First-principles data

* Mg$_2$Ti$_3$O$_8$ [P6$_3$mc]: r2SCANh calculated band gap 4.11 eV